{"compound": "B replacing Al at the 180° (21-30) DW in wurtzite-phase AlN", "system": "an IDB* with a kink every 2½ cells, whose step moves those kinks, at +4% biaxial strain across the polar axis, charge 0, one defect per 83 Å² of wall", "method": "r²SCAN+rVV10", "shortest bond distance around B at the energetically preferred domain-wall site [Å]": 1.52, "q_Bader(B) at the most stable domain-wall site [e]": 2.24, "shortest bond length of B in the energetically favored domain [Å]": 1.60, "Bader partial charge of the boron atom in its preferred domain [e]": 2.13}